With GGA-PBEsol, we obtain for Sr3AsClBr2 (P4/mmm) (ε_biax = -0.5% in the (001) plane) a calculated band gap of 1.3 eV.
With HSE, we obtain for Np2Te5 (P42/nmc) (uniaxially strained by +1% along [110]) a calculated band gap of 0.0 eV.